Computed values

At the r²SCAN+rVV10 level, one C atom on free-standing graphene with a divacancy whose 4 rim atoms are replaced by N and O in turn (remark: r2SCAN+rVV10 missed the one such barrier measured; changing places with one of the sheet's atoms may be far easier) shows an energy relative to the free atom (at the transition state for passing through) of -2.00 eV and an energy relative to an adatom on the pristine sheet (at the transition state for passing through) of -1.00 eV.
At the rev-vdW-DF2 on r²SCAN+rVV10 geometries level, one S atom on free-standing graphene with a four-atom hole (one C and its three neighbours) (remark: r2SCAN+rVV10 missed the one such barrier measured; bonds of the sheet break open; partly strain, at r2SCAN+rVV10's lattice constant) shows an energy relative to the free atom (at the transition state for passing through) of -4.68 eV and an energy relative to an adatom on the pristine sheet (at the transition state for passing through) of -3.84 eV.
At the rev-vdW-DF2 on r²SCAN+rVV10 geometries level, one Se atom on suspended monolayer hexagonal BN with a tetravacancy of one B and its three bonded neighbours (remark: r2SCAN+rVV10 missed the one such barrier measured; bonds of the sheet break open; partly strain, at r2SCAN+rVV10's lattice constant) shows an energy relative to the free atom (at the transition state for passing through) of -3.07 eV and an energy relative to an adatom on the pristine sheet (at the transition state for passing through) of -2.41 eV.
According to HSE06-D3(BJ) on r²SCAN+rVV10 geometries, one H atom on free-standing graphene with a 55-77 Stone-Wales defect (remark: r2SCAN+rVV10 missed the one such barrier measured; bonds of the sheet break open; partly strain, at r2SCAN+rVV10's lattice constant) has an energy relative to the free atom (at the transition state for passing through) of 1.19 eV, an energy relative to ½ H2 (at the transition state for passing through) of 3.45 eV and an energy relative to an adatom on the pristine sheet (at the transition state for passing through) of 1.96 eV.
At the r²SCAN+rVV10 level, one V adatom on free-standing monolayer 1H-MoS$_{2}$ with one Mo replaced by Re (remark: this method missed its lab check) shows an energy relative to the free atom (at the transition state for passing through) of -1.43 eV, an energy relative to bulk V (at the transition state for passing through) of 3.48 eV and an energy relative to an adatom on the pristine sheet (at the transition state for passing through) of 1.01 eV.
According to HSE06+rVV10 on r²SCAN+rVV10 geometries, a single Cr adatom on suspended single-layer 1H-MoS$_{2}$ containing one S vacancy in its upper face, at 2% biaxial tension (remark: the same calculation in r2SCAN+rVV10 missed its lab check; the top is a crossing of two electronic states) has an energy relative to the free atom (at the transition state for passing through) of 1.08 eV and an energy relative to an adatom on the pristine sheet (at the transition state for passing through) of 2.58 eV.
At the rev-vdW-DF2 on r²SCAN+rVV10 geometries level, Re (single atom) / free-standing pristine 1L 1T-PtS$_{2}$ (remark: the same calculation in r2SCAN+rVV10 missed its lab check; may not be converged) shows an energy relative to the free atom (at the transition state for passing through) of -3.66 eV.
According to HSE06+rVV10 on r²SCAN+rVV10 geometries, single Sc atom on freestanding 1T-TiS$_{2}$ monolayer with one S vacancy in the top S layer (remark: the same calculation in r2SCAN+rVV10 missed its lab check) has an energy relative to the free atom (at the transition state for passing through) of -3.60 eV and an energy relative to an adatom on the pristine sheet (at the transition state for passing through) of 1.88 eV.
At the rev-vdW-DF2 on r²SCAN+rVV10 geometries level, a single H atom on free-standing monolayer 1H-MoS$_{2}$ with two S vacancies, one per face, as close together as possible (remark: r2SCAN+rVV10 missed the one such barrier measured; partly strain, at r2SCAN+rVV10's lattice constant) shows an energy relative to the free atom (at the transition state for passing through) of -2.41 eV, an energy relative to ½ H2 (at the transition state for passing through) of 0.01 eV and an energy relative to an adatom on the pristine sheet (at the transition state for passing through) of -1.63 eV.
According to rev-vdW-DF2 on r²SCAN+rVV10 geometries, one V atom on free-standing monolayer 1H-WS2 with two neighbouring empty S columns (remark: the same calculation in r2SCAN+rVV10 missed its lab check) has an energy relative to the free atom (at the transition state for passing through) of -2.67 eV and an energy relative to an adatom on the pristine sheet (at the transition state for passing through) of -0.46 eV.